DFT results

compound & symmetry & theory & result \\
\hline
Rb$_{4}$La$_{3}$CeS$_{8}$ & R$\bar{3}$m & r2SCAN+rVV10 & magnetic moment 0.06 μB per atom \\
BaLaCuSe$_{3}$ & Cmcm & r2SCAN+rVV10 & shear modulus of elasticity 19.2 GPa; Young's modulus (Y) 50.6 GPa; Poisson ratio (ν) 0.32; density 5.80 g/cm^3; bulk modulus (K) 46.5 GPa; universal anisotropic index 4.5 \\
FeCo$_{2}$Pt$_{8}$ & C2/m & DFT (r2SCAN) & theoretical E$_{g}$^SOC 0.00 eV \\
KVO2(SO4)·3H2O & P21 & DFT (r2SCAN) & elastic modulus c$_{46}$ -2.0 GPa \\